Q: What does DFT (LDA) give for the (010) surface of Cu1 Ga1 V2 (space group P21/m) (film thickness 4.7 Å)?
A: The work function is 4.29 eV.

Q: What does WC give for the (11-20) surface of ordered Mg0.4Cd0.6S0.6Te0.4 (space group R3m) (film thickness 8.5 Å)?
A: The calculated band gap is 1.75 eV.

Q: What does hybrid DFT (HSE06) give for a neutral sulfur vacancy (V_S) (3-fold site) in In5 S8 (space group I-4m2) (26-site supercell)?
A: The density of states within about 0.4 eV of the Fermi level is 0.002 states/eV per atom.

Q: What does r2SCAN+D3(BJ) give for a two-dimensional crystal of Bi1 Sb5 Se1 Te8 (space group Cm) (1-layer)?
A: The mean electron mass is 0.12 m_e.

Q: What does OFR2 give for MoIr2 (space group I41/amd) (remark: doubtful: it includes the strain energy of another functional's geometry)?
A: The energy of formation is -0.28 eV/atom.

Q: What does optB88-vdW give for neutral boron at an interstitial site (B_i) in Ge1 Hf1 Ti1 (space group I4/mmm) (30-site supercell)?
A: The density of states within about 0.4 eV of the Fermi level is 0.755 states/eV per atom.

Task: estimate the DFT (r2SCAN) result for the (110) surface of Ba1 Cu1 Ga2 Pd1 (space group P4/nmm) (film thickness 4.4 Å).
Answer: density of states within about 0.2 eV of the Fermi level 0.428 states/eV per atom

Q: What does DFT (r2SCAN) give for the (010) surface of Li2 O3 Ti1 (space group C2/c) (film thickness 12.8 Å)?
A: The surface energy is 2.29 J/m2.

Task: estimate the hybrid DFT (HSE06) result for ordered Cs2SeTe0.5S1.5 (space group P1).
Answer: energy of mixing from Cs2SeS2 and Cs2SeTe2 in the Cmc21 structure 13.20 meV/atom

Task: estimate the DFT (r2SCAN) result for the (11-20) surface of Al4 Cu1 Ni2 (space group R-3m) (film thickness 4.1 Å).
Answer: calculated band gap 0.00 eV

Task: estimate the PET-OMat-S (machine-learned potential) result for the (010) surface of ordered CdSe0.2Te0.8 (space group Imm2) (film thickness 11.3 Å).
Answer: surface energy 0.21 J/m2

Q: What does SevenNet-0 (machine-learned potential) give for the (11-20) surface of ordered InP0.6As0.4 (space group R-3m) (film thickness 5.8 Å)?
A: The surface energy is 0.38 J/m2.

Task: estimate the hybrid DFT (HSE06) result for the (11-20) surface of Ta2CN (space group P-6m2) (7.4 Å film).
Answer: calculated band gap 0.00 eV

Task: estimate the DFT (r2SCAN) result for gadolinium incorporated on the titanium sublattice (Gd_Ti) in tausonite (SrTiO3) (1 out of 8).
Answer: calculated gap between filled and empty levels 0.000 eV

Task: estimate the DFT (PBEsol) result for a neutral sulfur vacancy (V_S) in eldfellite (NaFeS2O8) (36-site supercell) (remark: not the ground state).
Answer: calculated gap between filled and empty levels 0.112 eV

Task: estimate the AM05 result for germanium incorporated on the antimony sublattice (Ge_Sb) in S1 Sb2 Y3 (space group P-3m1) (1 out of 8).
Answer: density of states within about 0.4 eV of the Fermi level 0.278 states/eV per atom

Task: estimate the DFT (PBEsol) result for the (110) surface of As1 La2 Te1 (space group P4/mmm) (film thickness 6.3 Å).
Answer: calculated band gap 0.00 eV

Q: What does MACE-MPA-0 (machine-learned potential) give for Ti3FeRh2 (space group P4/mmm)?
A: The lowest optical phonon at the zone centre (negative if imaginary) is 64.56 cm⁻¹.

Task: estimate the DFT (r2SCAN) result for zirconium incorporated on the tantalum sublattice (Zr_Ta) in C1 In1 Nb1 Ta1 (space group P-6m2) (1 out of 8).
Answer: density of states within about 0.4 eV of the Fermi level 0.401 states/eV per atom

Task: estimate the PBEsol+DMFT result for the (100) surface of Cl1 K1 Mo1 O5 P1 (space group P4/nmm) (film thickness 12.9 Å).
Answer: largest lasting moment of a d shell in the paramagnet 0.945 μB and largest instantaneous moment of a d shell 1.699 μB

Task: estimate the DFT (r2SCAN) result for zirconium incorporated on the niobium sublattice (Zr_Nb) (14-fold site) in N1 Nb3 (space group Pnma) (1 out of 24).
Answer: substitution energy -0.32 eV

Task: estimate the DFT (r2SCAN) result for neutral gallium on the phosphorus site (Ga_P) (next to 2 Ga and 2 In) in Ga2 In1 P3 (space group P2) (24 atoms per supercell, pure elements as reference) (remark: doubtful).
Answer: defect formation energy 2.26 eV

Task: estimate the DFT (PBEsol) result for the neutral aluminum self-interstitial (Al_i) in Al1 Hf1 Ni1 Pd1 (space group P-3m1) (32 atoms per supercell, pure elements as reference) (remark: doubtful: a label or description may not fit the structure that was computed).
Answer: defect formation energy 0.16 eV

Task: estimate the hybrid DFT (HSE06) result for the (10-11) surface of Nb7Rh6 (space group R-3m) (8.9 Å film).
Answer: density of states within about 0.2 eV of the Fermi level 0.856 states/eV per atom

Task: estimate the optPBE-vdW result for Ba2 Ir1 N1 Zn1 (space group P4/mmm).
Answer: energy of formation -0.54 eV/atom

Q: What does hybrid DFT (HSE06) give for a film with its surfaces parallel to the (11-20) planes of Fr1 Lu1 S2 (≈8-Å-thick layer with the outermost Fr substituted by Rb, indices in the ordered crystal's lattice basis)?
A: The electron affinity is 1.75 eV.

Task: estimate the DFT (PBEsol) result for the (11-20) surface of CaPtAs (space group P-6m2) (6.3 Å film).
Answer: surface energy 1.21 J/m2

Q: What does r2SCAN+D3(BJ) give for a sheet of HfTiV2Se8 (space group C2/m) (1 layer)?
A: The cleavage energy is 0.42 J/m2.

Task: estimate the evGW0@PBEsol result for Cd1 Mg2 S6 Zn3 (space group P31m).
Answer: calculated band gap 3.70 eV

Task: estimate the TM result for In substituting for W in MnP-type WP (space group Pnma) (1 in 16).
Answer: density of states within about 0.4 eV of the Fermi level 0.462 states/eV per atom

Task: estimate the rMS-RPBEl result for Ni6 Pd1 (space group I4/mmm).
Answer: density of states within about 0.4 eV of the Fermi level 1.200 states/eV per atom, spin polarisation near the Fermi level -70.46 % and largest spin moment on one atom 0.775 μB

Q: What does GAM give for the (11-20) surface of Cs1 La1 Te2 (space group R-3m) (film thickness 11.7 Å)?
A: The calculated smallest direct gap is 1.064 eV.